Simulation summary

Compound	Symmetry	System	Method	Result
KCsMg2P2	P4mm	-	PBEsol	lowest Γ-point phonon frequency excluding acoustic modes (imaginary reported as negative) 73.33 cm-1; mean κ_lat (T = 300 K) 2.726 W/(m K); κ_L (⊥ c, 300 K) 3.708 W/(m K); c-axis κ_lat at room temperature 0.761 W/(m K); κ_l,avg (300 K, no isotope scattering) 2.752 W/(m K)
ZrSc7Bi4	I-42m	-	r2SCAN	lowest Γ-point phonon frequency excluding acoustic modes (imaginary reported as negative) 62.67 cm-1
Ag1 F4 Y1	P4/mmm, #123	-	WC	lowest Γ-point phonon frequency excluding acoustic modes (imaginary reported as negative) 90.61 cm-1
Ga3 Ti1 V2	Cmmm, #65	-1.2% axial strain in the [010] direction	PBEsol	lowest Γ-point phonon frequency excluding acoustic modes (imaginary reported as negative) 171.3 cm-1
PdTe2	P-3m1	+2% uniaxial strain along [11-20]	r2SCAN	lowest Γ-point phonon frequency excluding acoustic modes (imaginary reported as negative) 68.74 cm-1
FeAsTe	P21/c	-3% uniaxial strain along [010]	HISS	lowest Γ-point phonon frequency excluding acoustic modes (imaginary reported as negative) 112.3 cm-1
Cs1 H1 S1	P2_1/m, #11	-	r2SCAN	lowest Γ-point phonon frequency excluding acoustic modes (imaginary reported as negative) 21.83 cm-1; average ε_∞ 2.688; zero-frequency electronic refractive index (directional average) 1.640
Mo6 Ti1 W4 Zr1	C2/m, #12	-	HSE06	lowest Γ-point phonon frequency excluding acoustic modes (imaginary reported as negative) 120.5 cm-1
GaAg3	Pm-3m	-	rVV10	lowest Γ-point phonon frequency excluding acoustic modes (imaginary reported as negative) 80.35 cm-1
HfSnPtSe6	R3	-	PET-OMat-S+D3(BJ) (machine-learned potential)	lowest Γ-point phonon frequency excluding acoustic modes (imaginary reported as negative) 32.45 cm-1
Ni3 Ta4	P6/mmm, #191	-	PBEsol	lowest Γ-point phonon frequency excluding acoustic modes (imaginary reported as negative) 94.98 cm-1
Ge1 Li2 Pb1 S4	I-42m, #121	same cell size and shape as Li2PbGeSe4	PBEsol	lowest Γ-point phonon frequency excluding acoustic modes (imaginary reported as negative) -64.51 cm-1; average ε_∞ 7.332; zero-frequency electronic refractive index (directional average) 2.708; birefringence n_∥ − n_⊥ relative to the optic axis 0.159
Se3 Sr1	Pc, #7	-	PET-OMAD-S (machine-learned potential)	lowest Γ-point phonon frequency excluding acoustic modes (imaginary reported as negative) 34.91 cm-1
half-Heusler ScPdSb	-	-	HSE06	lowest Γ-point phonon frequency excluding acoustic modes (imaginary reported as negative) 172.2 cm-1
Pb3SnO6	R-3	+2% uniaxial strain along [11-20], other dimensions held	r2SCAN	lowest Γ-point phonon frequency excluding acoustic modes (imaginary reported as negative) 62.01 cm-1; average ε_∞ 6.620; zero-frequency electronic refractive index (directional average) 2.573
Al2 Ga1 P2 Sb1	I-4m2, #119	at a pressure of 2 GPa	r2SCAN	lowest Γ-point phonon frequency excluding acoustic modes (imaginary reported as negative) 85.37 cm-1; mean κ_lat (T = 300 K) 30.95 W/(m K); κ_L (⊥ c, 300 K) 35.80 W/(m K); κ_l,avg (300 K, no isotope scattering) 31.92 W/(m K)
Fr1 O4 Rb2 Ta1	I-42m, #121	-	HISS	lowest Γ-point phonon frequency excluding acoustic modes (imaginary reported as negative) -33.57 cm-1
NaMg2AlS4	I-42m	+1.2% biaxial strain in the (100) plane	PBEsol	lowest Γ-point phonon frequency excluding acoustic modes (imaginary reported as negative) 106.5 cm-1; average ε_∞ 4.119; zero-frequency electronic refractive index (directional average) 2.030
Ga1 N1 Ru1 Sr2	P4/mmm, #123	-	SevenNet-l3i5 (machine-learned potential)	lowest Γ-point phonon frequency excluding acoustic modes (imaginary reported as negative) -762.0 cm-1
Au1 P1 Sr2	R3m, #160	-	PET-MAD-S 1.6 (machine-learned potential)	lowest Γ-point phonon frequency excluding acoustic modes (imaginary reported as negative) 62.76 cm-1; mean κ_lat (T = 300 K) 1.291 W/(m K); κ_L (⊥ c, 300 K) 1.297 W/(m K); c-axis κ_lat at room temperature 1.279 W/(m K); κ_l,avg (300 K, no isotope scattering) 1.291 W/(m K)
La2Ge2Se	R-3m	at 8 GPa	HSE06	lowest Γ-point phonon frequency excluding acoustic modes (imaginary reported as negative) 109.7 cm-1
monoclinic ZnWO4	-	-2% axial strain in the [010] direction	HSE06	lowest Γ-point phonon frequency excluding acoustic modes (imaginary reported as negative) 87.77 cm-1
Mg2 Pt1	C2/c, #15	-	PET-OMAD-S (machine-learned potential)	lowest Γ-point phonon frequency excluding acoustic modes (imaginary reported as negative) 71.35 cm-1
F2 N2 Zn1	C2/m, #12	at a pressure of 1 GPa	rVV10	lowest Γ-point phonon frequency excluding acoustic modes (imaginary reported as negative) 70.93 cm-1